First-principles data

compound & space group & functional & D(E) averaged from about 0.4 eV below to about 0.4 eV above EF [states/eV per atom] \\
\hline
HfPd8Al2 & Immm & HSE06 & 0.253 \\